First-principles data

r2SCAN+rVV10+SOC predicts that C1 N3 Ti4 (space group I4/mmm, #139) (constrained to the Zr4CN3 lattice) has a calculated energy band gap of 0.00 eV.
HSE12s gives diiron silicide (Fe2Si) (space group P-3m1, #164) (+0.75% shear deformation between [0001] and [11-20]) a calculated energy band gap of 0.00 eV.
LC-ωPBE gives Al1 As1 B2 P2 (space group Imm2, #44) (under biaxial strain of -0.5% in the (100) plane) a calculated energy band gap of 5.72 eV.
HSE06+D3 predicts that LaH2Br (space group R-3m) has a calculated energy band gap of 3.21 eV.